Simulation summary

r²SCAN+rVV10 run on a parallel bilayer of MoSe2 with its upper layer shifted 5/12 of the cell's long diagonal from AbA AbA stacking, under a vertical pressure of 4 GPa, sites lettered from the bottom, anions in capitals, AbA BcB is at 1/3 (remark: not checked against measurements) finished: energy (enthalpy) relative to AbA BcB stacking = 21.69 meV per unit cell, interlayer spacing between the facing atomic planes = 2.948 Å, electrostatic potential step (vacuum above minus below) = -62.3 mV
HSE06-D3(BJ) on r²SCAN+rVV10 geometries run on parallel bilayer of trigonal prismatic MoS2 with metal over metal and anion over anion, under a vertical pressure of 8 GPa, sites lettered from the bottom, anions in capitals (remark: not checked against measurements; sensitive to the layer spacing, which this method didn't relax) finished: energy (enthalpy) relative to AbA BcB stacking = 383.35 meV per unit cell